Q: What does r2SCAN+rVV10 give for tetragonal (P42/nmc) Hf0.5Zr0.5O2 with Sc on 6.25% of the cation sites and compensating vacancies on 1.56% of the O sites (clamped to the polar phase's (111) plane at +2% biaxial strain, in its own lowest orientation, one quasi-random Hf15Zr15Sc2O63 cell) (remark: not checked against measurements; the tetragonal cell is distorted, and is tetragonal only on average)?
A: The average ion-clamped dielectric constant ε_∞ is 4.85.

Q: What does DFT-r2SCAN give for tetragonal (P42/nmc) ZrO₂ co-doped with 6.25 at.% Al and 6.25 at.% V (cation basis) (stress-free, one quasi-random Zr28Al2V2O64 cell) (remark: not checked against measurements; the tetragonal cell is distorted, and is tetragonal only on average)?
A: The average ion-clamped dielectric constant ε_∞ is 5.01.

Q: What does r2SCAN+rVV10 give for monoclinic (P21/c) ZrO2 with Be on 6.25% of the cation sites and compensating vacancies on 3.12% of the O sites (stress-free, one quasi-random Zr30Be2O62 cell) (remark: not checked against measurements)?
A: The average ion-clamped dielectric constant ε_∞ is 4.69.

Q: What does DFT (LDA) give for P21/c Hf₀.₅Zr₀.₅O₂ with 6.25% of the cations replaced by Ge and 6.25% by Ti (stress-free, one quasi-random Hf14Zr14Ge2Ti2O64 cell) (remark: not checked against measurements)?
A: The average ion-clamped dielectric constant ε_∞ is 5.27.

Task: estimate the DFT (LDA) result for tetragonal (P42/nmc) Hf0.5Zr0.5O2 with B on 6.25% of the cation sites and compensating vacancies on 1.56% of the O sites (stress-free, one quasi-random Hf15Zr15B2O63 cell) (remark: not checked against measurements; the tetragonal cell is distorted, and is tetragonal only on average).
Answer: average ion-clamped dielectric constant ε_∞ 5.19

Q: What does r2SCAN+rVV10 give for monoclinic (P21/c) ZrO₂ with Al on 3.12% and Gd on 3.12% of cation sites and compensating vacancies on 1.56% of O sites (stress-free, one quasi-random Zr30AlGdO63 cell) (remark: not checked against measurements)?
A: The average ion-clamped dielectric constant ε_∞ is 4.81.

Q: What does DFT-r2SCAN give for tetragonal P42/nmc HfO₂ with Ba substituting 6.25% of the cation sites and charge-compensating vacancies on 3.12% of the O sites (clamped to the polar phase's (001) plane at +2% biaxial strain, in its own lowest orientation, one quasi-random Hf30Ba2O62 cell) (remark: not checked against measurements; the tetragonal cell is distorted, and is tetragonal only on average)?
A: The average ion-clamped dielectric constant ε_∞ is 4.58.

Task: estimate the DFT-PBEsol result for monoclinic P21/c ZrO₂ with 6.25% cation-site Al doping and 1.56% of O sites vacant for charge compensation (stress-free, one quasi-random Zr30Al2O63 cell) (remark: not checked against measurements).
Answer: average ion-clamped dielectric constant ε_∞ 5.16

Q: What does DFT (LDA) give for tetragonal (P42/nmc) Hf0.5Zr0.5O2 with Si on 6.25% of the cation sites (clamped to the polar phase's (111) plane at +3% biaxial strain, in its own lowest orientation, one quasi-random Hf15Zr15Si2O64 cell) (remark: not checked against measurements; the tetragonal cell is distorted, and is tetragonal only on average)?
A: The average ion-clamped dielectric constant ε_∞ is 5.17.

Q: What does DFT-HSE06 give for N-substituted m-phase Hf₀.₅Zr₀.₅O₂ (P21/c) with an anion-site N fraction of 3.12% and a compensating O-vacancy fraction of 1.56% (stress-free, one quasi-random Hf16Zr16O61N2 cell) (remark: not checked against measurements)?
A: The average ion-clamped dielectric constant ε_∞ is 4.45.

Q: What does DFT (LDA) give for tetragonal (P42/nmc) HfO2 with Sc on 12.5% of the cation sites and F on 6.25% of the anion sites (stress-free, one quasi-random Hf28Sc4O60F4 cell) (remark: not checked against measurements; the tetragonal cell is distorted, and is tetragonal only on average)?
A: The average ion-clamped dielectric constant ε_∞ is 5.00.

Task: estimate the DFT-HSE06 result for orthorhombic Pca2_1 ZrO₂ with Al and Ge on 6.25% and 3.12% of the cation sites and compensating V_O on 1.56% of the O sites (stress-free, one quasi-random Zr29Al2GeO63 cell) (remark: not checked against measurements; the polar phase is strongly distorted).
Answer: average ion-clamped dielectric constant ε_∞ 4.55

Task: estimate the r2SCAN+rVV10 result for monoclinic (P21/c) HfO2 with Al on 3.12% of the cation sites and F on 1.56% of the anion sites (stress-free, one quasi-random Hf31AlO63F cell) (remark: not checked against measurements).
Answer: average ion-clamped dielectric constant ε_∞ 4.51

Task: estimate the DFT-r2SCAN result for monoclinic P21/c ZrO₂ with 3.12% cation-site Co doping and 1.56% of O sites vacant for charge compensation (stress-free, one quasi-random Zr31CoO63 cell) (remark: not checked against measurements).
Answer: average ion-clamped dielectric constant ε_∞ 4.84

Q: What does r2SCAN+rVV10 give for lanthanum-substituted tetragonal ZrO₂ (P42/nmc) with a cation doping level of 6.25%, a compensating vacancy concentration of 1.56% of O sites and sequential dopant filling of adjacent cation layers parallel to (010) of the ferroelectric phase (stress-free, Zr30La2O63 cell) (remark: not checked against measurements; the tetragonal cell is distorted, and is tetragonal only on average)?
A: The average ion-clamped dielectric constant ε_∞ is 5.06.

Q: What does DFT (LDA) give for polar orthorhombic Hf₀.₅Zr₀.₅O₂ (space group 29) with cation-site Nd at 12.5% and compensating O vacancies on 3.12% of the O sublattice (stress-free, one quasi-random Hf14Zr14Nd4O62 cell) (remark: not checked against measurements)?
A: The average ion-clamped dielectric constant ε_∞ is 5.19.